Simulation summary

Cu (#225), decohesion at a (100) layer of selenium atoms substituting for copper, Γ_Se = 3.92 nm⁻² (1 per 4 primitive 2D cells), cell charge q = 0, cleaved between atomic planes spaced by 1.79 Å
functional: RPBE on rescaled r2SCAN geometries
remark: not checked against measurements
change in the rigid work of separation per Se atom (from the pure crystal's): -1.27 eV
peak traction (in rigid separation, estimated at r2SCAN's peak opening): 13.1 GPa
relative change in the peak traction (from the pure crystal's, estimated at r2SCAN's peak opening): -28.3 %

rutile O2Ti, Ga atom occupying a Ti lattice site, spin state with total moment 2 μB for defect charge +1 and 1 μB for defect charge 0
functional: DD-r2SCAN
remark: depends on the cell's size; such values missed their lab check
effective phonon energy (charge +1, along the +1/0 configuration coordinate): 29 meV
relaxation energy (charge 0, from the geometry of charge +1): 1.36 eV
Huang Rhys factor (charge 0, from the geometry of charge +1): 36
effective phonon energy (charge 0, along the +1/0 configuration coordinate): 33 meV
emission width at 0 K (electron capture at charge +1): 0.53 eV

isolated Nb adatom at the B-type step (triangular microfacet) on Ti(0001)
functional: PBEsol
remark: the same calculation in r2SCAN+rVV10 missed its lab check on metal adatoms; the program warned about an electronic state; one such structure, met by chance
adsorption energy from the free atom, once it has entered or rearranged the surface: -7.405 eV

alpha-quartz GeO2, Y atom occupying a Ge lattice site complexed with a Si atom occupying a Ge lattice site, charge -1, C1 symmetry, local vibrational mode: the highest of 7, mainly a stretch of O-Si
functional: r2SCAN
remark: the structure may be metastable in r2SCAN
share of the mode's kinetic energy (on an O 1.58 Å from the defect's Si): 0.54
share of the mode's kinetic energy (on the defect's Si): 0.35
share of the mode's kinetic energy (on an O 1.64 Å from the defect's Si): 0.03
angle of the motion from the c axis (for the defect's Si): 30 degrees

amorphous indium-gallium oxide (1:5 In:Ga), Ga atom (bonded to 5 O; 3.69 Å from the defect) at an O vacancy (charge +2; the missing O was bonded to 3 Ga; nearest metals Ga at 1.8 Å, Ga at 1.9 Å, Ga at 3.3 Å, Ga at 3.5 Å and Ga at 3.6 Å)
functional: LAK on r2SCAN geometries
remark: such values missed their lab check; a learned potential made the glass; includes a lasting rearrangement of the glass
quadrupole coupling C_Q of ⁷¹Ga: 21.8 MHz

AlN (P63mc), cleavage through a sheet of Si on N sites in the (10-10) plane, wurtzite structure, 1.62 Si per nm² or 1 per 4 primitive cells of the plane, neutral cell, cut between atomic planes 1.79 Å apart, with Al and N outermost on both sides
functional: PBEsol on rescaled r2SCAN geometries
remark: not checked against measurements; may depend on the slab's thickness
change in the relaxed work of separation per Si atom (its segregation energy from the crystal to the new surface, negative if it embrittles): -4.76 eV
relative change in the relaxed work of separation (from the pure crystal's): -26.2 %
relaxed work of separation (both faces together): 3.46 J/m²

clean (111) surface of aluminum, O atom (in C4H10AlO; bonded to C and Al, and to Al of the surface) of the adsorbed product of the step AlMe2(OiPr) → AlMe(OiPr)* + Me*, θ = 0.91 nm⁻²
functional: r2SCAN on r2SCAN+rVV10 geometries
remark: the product may have lower forms
Bader charge of O (ground state): -1.50 e
Bader charge of O (with the core hole, counting its charge): -0.90 e
adsorbate's gain of Bader electrons with the core hole (which overstates the charge transfer): 1.00

AlAs(110) slab, otherwise clean, reaction H* + H* → H2(g) (recombinative desorption) at two bonded surface atoms (Al-H and As-H), cell area 1.36 nm²
functional: r2SCAN+rVV10
remark: not checked against measurements
reaction energy (to the separated products): 0.23 eV
reaction energy (to the adsorbed products, before desorption): 0.12 eV
desorption energy of the gaseous product: 0.11 eV

HfO2:La (Pca2₁, 6.25% cation-site substitution, 1.56% of O sites vacant for charge balance), (001) film, -1% biaxial strain, Hf30La2O63 SQS cell, homogeneous polarization switching with polar and spacer layers interchanged
functional: r2SCAN
remark: the same calculation in r2SCAN+rVV10 missed its lab check; real films switch at far lower fields
intrinsic coercive field from the path's steepest slope (forward): 14.5 MV/cm
intrinsic coercive field from the path's steepest slope (backward): 7.9 MV/cm

zinc blende GaP (#216), Si atom occupying a Ga lattice site complexed with an O atom occupying a P lattice site, defect charge -1, electron spin 1/2, point symmetry ~C1
functional: PBEsol on HSE06 geometries
remark: this charge is never the stable one
net spin on all the Ga atoms: 0.57 electrons
net spin on all the O atoms: 0.03 electrons
net spin on all the P atoms: 0.40 electrons
net spin on all the Si atoms: 0.01 electrons

Ru(0001), with a quarter layer of O in hcp hollows (2×2), C atom (bonded to 3 H and C; C-C 1.52 Å) of intact adsorbed ZnEt2, coverage 0.57 per nm²
functional: r2SCAN+rVV10
remark: at best metastable, as a reacted form is lower
shortest bond length C-H: 1.09 Å
longest bond length C-H: 1.13 Å
height above the adsorbate-free surface's top heavy atom: 1.7 Å

a-InGaZnO4 (6.9 OH/nm²), band of the antisymmetric N-C stretch of CH2 bonded to C and N (mixed with the rock of CH3 bonded to C; one mode per cell) at the reacting site before the step O-SiH2(NEt2)* + H2O → O-SiH2(OH)* + HNEt2 (earlier: SiH2(NEt2)2 binds at O-H and loses NEt2 as HNEt2), 1.2 nm² surface cell
functional: r2SCAN+rVV10
remark: not checked against measurements; one small patch, and a learned potential made the glass
infrared intensity (per cell, field normal to the surface): 15 km/mol

AlGaSb2 (#115), W atom occupying an Al lattice site, ordered alloy, elemental reference states for all atomic chemical potentials
functional: HSE06
remark: a hybrid suits this metal reservoir poorly; not checked against measurements
formation energy with Fermi level in mid gap: 4.20 eV
most stable charge with Fermi level in mid gap: 1 e
formation energy with Fermi level at valence band top (charge +1): 3.65 eV
formation energy with Fermi level at valence band top (charge 0): 4.26 eV
formation energy with Fermi level at valence band top (charge -1): 5.29 eV

zircon (O4SiZr), Be atom occupying a Si lattice site, each chemical potential set to the energy per atom of the pure element
functional: r2SCAN with HSE06 band edges
remark: not checked against measurements
formation energy with Fermi level in mid gap: 2.78 eV
most stable charge with Fermi level in mid gap: -2 e

the gas-phase ligand exchange WH2(O)Cl2 + AlH3 → WH3(O)Cl + AlH2Cl
functional: PBE0-D3(BJ)//ωB97X-D3(BJ)
remark: not checked against measurements
reaction enthalpy at 298 K: -59.0 kJ/mol

hexagonal La2O3 (P-3m1), Sr on La's site next to interstitial H, charge 0, C1 symmetry, local vibrational mode: the 3rd highest of 3, a bend or wag of H across its bond to O
functional: RPBE at r2SCAN's lattice
remark: may lie within the host's longitudinal optical band
harmonic wavenumber: 583 cm-1